DFT-r2SCAN gives Zr₄MnSi (110) [P4/mcc] a γ_surf of 2.2 J/m^2.
DFT-r2SCAN gives ScAu₂Zn (331) [Fm3̄m] a γ_surf of 1.2 J/m^2.
DFT-r2SCAN gives FeWN₂ (101̄3) [P6₃/mmc] a γ_surf of 2.4 J/m^2.
DFT-r2SCAN predicts that As₂O₃F₄ (001) [C2/c] has a γ_surf of 0.1 J/m^2.
r2SCAN+rVV10 predicts that monoclinic RhBi₂ (100) has a γ_surf of 1.0 J/m^2.
DFT-r2SCAN predicts that the (11-1) surface of Cs3GeTeS3 [C2/m] has a γ_surf of 0.1 J/m^2.
DFT-r2SCAN predicts that the (001) surface of Mn2CuAl [P4/mmm] has a γ_surf of 1.9 J/m^2.
DFT-r2SCAN gives the (20-3) surface of Co3Si5 [C2/m] (no spin) a γ_surf of 1.6 J/m^2.